First-principles data

monoclinic Sb2Ga2S5Se (space group No. 5) by r²SCAN -> bulk modulus B0 23 GPa
SrPbGe2O6 (space group Fm-3m), -0.75% uniaxial strain along [111] by SCAN0 -> theoretical energy gap 2.40 eV
TiPtPb (space group F-43m) by r²SCAN -> mean atomic volume 20.8 Å^3/atom
tetragonal MoRb2OCl5 (space group No. 107), using the K2MoOCl5 cell parameters by GGA-PBEsol -> magnetic moment per atom 0.11 Bohr magnetons per atom
rhombohedral Ga5InB2N8 (space group No. 160) by PET-OMat-S (machine-learned potential) -> formation enthalpy -0.29 eV per atom
tetragonal Zn2NiPd3 (space group No. 123) by GGA-PBEsol -> mean atomic volume 13.3 Å^3/atom
tetragonal Ga5AgCu3 (space group No. 119) by PET-OMAD-S (machine-learned potential) -> Voigt–Reuss–Hill shear modulus 21.74 GPa, Young's modulus (Voigt–Reuss–Hill average) 60.20 GPa, elastic stiffness coefficient c11 118.6 GPa, elastic stiffness coefficient c12 65.77 GPa, elastic stiffness coefficient c13 76.13 GPa, elastic stiffness coefficient c33 110.5 GPa
tetragonal Al2CaTe4 (space group No. 97) by HSE (remark: doubtful) -> mh* (harmonic average over directions) 0.299 m_0
rhombohedral Zn5CdS6 (space group No. 146) by WC -> conduction-band effective mass 0.16 m_0
orthorhombic Bi2InS4 (space group No. 55) by AM05 -> near-Fermi-level density of states (DOS, window half-width ≈ 0.4 eV) 0.396 states/eV per atom
NbWCN (space group Pm), -1.5% biaxial strain in the (001) plane by r²SCAN -> mean atomic volume 12.6 Å^3/atom
cubic Rn (space group No. 229) by LDA -> energy relative to the face-centred cubic (fcc) structure 13.04 meV/atom
Nb2Ir2GaBi (space group I-42d), on the lattice of Nb2Co2GaBi by HSE (remark: doubtful) -> mh* (harmonic average over directions) 0.417 m_0
tetragonal Ni2PuSi2 (space group No. 139) by r²SCAN -> formation enthalpy -0.75 eV per atom
rhombohedral W2Ti2HfN5 (space group No. 160) by r²SCAN -> mean atomic volume 10.1 Å^3/atom
Pb3Cd2S5 (space group I4/mmm), -1.5% biaxial strain in the (100) plane by HISS+SOC -> conduction-band effective mass 0.22 m_0